| Formula | Space group | Case | Method | Calculated E_gap [eV] |
|---|---|---|---|---|
| T′-Pr2CuO4 | I4/mmm | under biaxial strain of +0.8% in the (001) plane | r2SCAN | 0.0 |
| Eu2SrP2O8 | R-3m | - | HSE06 | 3.4 |